formula; symmetry; method; calculated electronic band gap [eV]
Mo5GeB2; I4/mcm; r2SCAN; 0.00